## m-HfO₂ (001) slab in vacuum (P21/c, 6 cation layers), 2×1 cell, bare, doped with 2 La for Hf and 1 O vacancy per 53 Å² cell, dopants in the second cation layer
r2SCAN on r2SCAN+rVV10 geometries results
remark: not checked against measurements
solution energy (hexagonal La₂O₃ consumed, monoclinic HfO₂ formed): 0.593 eV per La
dopant-induced shift in the vacuum-level step ΔE_vac (dopant side minus far side): -1.09 eV